Computed values

r2SCAN + SOC run on orthorhombic Sn2Sr3O7 (No. 63), hole transport (remark: The holes are so heavy that they may hop rather than move in bands, which the calculation assumes) finished: peak relaxation-time-normalized power factor at 300 K = 13 ×10¹⁰ W/(m K² s), peak relaxation-time-normalized power factor at 600 K = 19 ×10¹⁰ W/(m K² s), peak relaxation-time-normalized power factor at 900 K = 20 ×10¹⁰ W/(m K² s)
r2SCAN + SOC run on cubic AlGa7P8 (No. 216), n-type conduction finished: maximum PF/τ at 600 K with a Seebeck coefficient of at least 100 μV/K in magnitude = 53 ×10¹⁰ W/(m K² s)
HSE06 + SOC run on CaSO4 (P6222), holes finished: peak relaxation-time-normalized power factor at 300 K = 6.4 ×10¹⁰ W/(m K² s), peak relaxation-time-normalized power factor at 600 K = 9.7 ×10¹⁰ W/(m K² s), peak relaxation-time-normalized power factor at 900 K = 11 ×10¹⁰ W/(m K² s)
r2SCAN + SOC run on SrAgAsO4 (Cmcm), holes finished: peak relaxation-time-normalized power factor at 300 K = 21 ×10¹⁰ W/(m K² s), peak relaxation-time-normalized power factor at 600 K = 45 ×10¹⁰ W/(m K² s), peak relaxation-time-normalized power factor at 900 K = 56 ×10¹⁰ W/(m K² s)
HSE06 + SOC run on tetragonal silicon(IV) sulfide, hole transport finished: peak relaxation-time-normalized power factor at 300 K = 17 ×10¹⁰ W/(m K² s), peak relaxation-time-normalized power factor at 600 K = 42 ×10¹⁰ W/(m K² s), peak relaxation-time-normalized power factor at 900 K = 53 ×10¹⁰ W/(m K² s)
HSE06 + SOC run on Zn2Sn2As3P (C2), electrons finished: peak relaxation-time-normalized power factor at 300 K = 8.8 ×10¹⁰ W/(m K² s), peak relaxation-time-normalized power factor at 600 K = 30 ×10¹⁰ W/(m K² s), peak relaxation-time-normalized power factor at 900 K = 61 ×10¹⁰ W/(m K² s)
HSE06 + SOC run on trigonal Al2SrGe2 (No. 164), n-type conduction finished: maximum PF/τ at 300 K with a Seebeck coefficient of at least 100 μV/K in magnitude = 11 ×10¹⁰ W/(m K² s), maximum PF/τ at 600 K with a Seebeck coefficient of at least 100 μV/K in magnitude = 40 ×10¹⁰ W/(m K² s)
r2SCAN + SOC run on orthorhombic AlNa3P2 (No. 72), hole transport finished: peak relaxation-time-normalized power factor at 300 K = 22 ×10¹⁰ W/(m K² s), peak relaxation-time-normalized power factor at 600 K = 48 ×10¹⁰ W/(m K² s), peak relaxation-time-normalized power factor at 900 K = 58 ×10¹⁰ W/(m K² s)
r2SCAN + SOC run on triclinic SnCsSe3 (No. 2), n-type conduction finished: peak relaxation-time-normalized power factor at 300 K = 4.6 ×10¹⁰ W/(m K² s), peak relaxation-time-normalized power factor at 600 K = 15 ×10¹⁰ W/(m K² s), peak relaxation-time-normalized power factor at 900 K = 25 ×10¹⁰ W/(m K² s)
HSE06 + SOC run on Sr3SbBO3 (P63/mmc), holes finished: peak relaxation-time-normalized power factor at 300 K = 12 ×10¹⁰ W/(m K² s), peak relaxation-time-normalized power factor at 600 K = 26 ×10¹⁰ W/(m K² s), peak relaxation-time-normalized power factor at 900 K = 35 ×10¹⁰ W/(m K² s)
r2SCAN + SOC run on AgAlGeS4 (I-4), electrons finished: peak relaxation-time-normalized power factor at 300 K = 19 ×10¹⁰ W/(m K² s), peak relaxation-time-normalized power factor at 600 K = 34 ×10¹⁰ W/(m K² s), peak relaxation-time-normalized power factor at 900 K = 38 ×10¹⁰ W/(m K² s)
HSE06 + SOC run on orthorhombic K2S3 (dipotassium trisulfide) (No. 36), n-type conduction finished: peak relaxation-time-normalized power factor at 300 K = 6.9 ×10¹⁰ W/(m K² s), peak relaxation-time-normalized power factor at 600 K = 19 ×10¹⁰ W/(m K² s), peak relaxation-time-normalized power factor at 900 K = 31 ×10¹⁰ W/(m K² s)